1. Y-Pt-Al compound YPt2Al (P63/mmc, no. 194): DFT-r2SCAN ΔE_f -1.26 eV/atom
2. NaSr3SiS3 (I-43m, no. 217): DFT-HSE06 theoretical smallest direct band-gap energy E_g,dir 2.39 eV, theoretical E_gap with SO coupling 2.21 eV